First-principles data

Cs1 Sb1 Se1 Te1 (R3m) by DFT-r2SCAN (remark: doubtful) → harmonic average of the effective mass of holes over crystal directions 0.533 m_e
LaErAg2Si2 (P-3m1) by PET-OMat-S (machine-learned potential) → lowest zone-center optical phonon frequency (negative if imaginary) -86.44 cm-1
δ-NbN, pressure: 1.5 GPa by DFT-HSE06 → theoretical E$_{gap}$ 0.00 eV [expt.: NbN (δ, cubic, Fm-3m) at ambient pressure: band gap = 0 eV (a metal, no gap)]
Br4 O1 W1 (I4) by optPBE-vdW → mean atomic volume 27.9 A^3/atom
C$_5$H$_{14}$ClN$_3$ (P2$_1$/c), pressure: 2 GPa by vdW-DF3-opt2 → theoretical direct band gap 4.319 eV
V2Cu5Ni (P-4m2) by SevenNet-l3i5 (machine-learned potential) → mean atomic volume 12.3 A^3/atom
Co2 Pd3 (Cmmm) by DFT-r2SCAN → magnetization M 1.01 μB per atom
Cd2 Hg4 S3 Se3 (P3m1) by DFT-PBEsol → mass per unit volume 6.976 g/cm^3, mean nearest-neighbour distance 2.566 Å, cell parameter a 4.242 Å, lattice constant c 20.78 Å, mean distance d$_{avg}$ of the 4 nearest atoms from the Hg site 2.599 Å
Ge1 Hf5 Sn2 Zr1 (Amm2) by DFT-r2SCAN → largest Zr–ligand distance in the first coordination shell 3.338 Å
Br2 Pb3 Te2 (C2/m) by MACE-MPA-0 (machine-learned potential) → arithmetic mean of the Voigt and Reuss shear moduli 7.84 GPa, Young's modulus (Voigt–Reuss–Hill average) 19.99 GPa, ν$_H$ 0.274, longitudinal wave velocity of the polycrystalline aggregate 2.022 km s⁻¹, S-wave velocity of the polycrystalline material 1.128 km s⁻¹, Debye temperature (elastic) 109.4 K
Co1 Ni4 Si10 (C2/m), uniaxial [001] strain of -2% by DFT-r2SCAN → mean atomic volume 12.6 A^3/atom
Ir1 O6 Sc3 (R$\bar{3}$) by DFT-PBEsol → mean atomic volume 11.5 A^3/atom